Task: estimate the r2SCAN meta-GGA result for an added Ag atom in ZrB2 in P6/mmm (having taken the site of one B, which it pushed off).
Answer: local magnetic moment on Ag 0 μB, relaxation volume 28.7 Å³, d_min(Ag-B) 2.09 Å and d_min(Ag-Zr) 2.67 Å